{"formula": "Cs2Se (cesium selenide)", "sg": "Pnma", "case": "neutral vacant Cs site (3-fold site), 24-atom supercell, Cs-rich conditions", "xc": "GGA-PBEsol", "formation energy [eV]": 2.38}